B2 PdCu (110) (space group Pm-3m), sites: 1 | RPA, on RPBE's structures | adsorption energy of H in the RPA -0.53 eV